DFT-r2SCAN gives Pb substituting for Sn in Ag2 Mg1 Se4 Sn1 in I-4, tetragonal (1 in every 4 substituted) a substitution energy E_sub of 0.7 eV.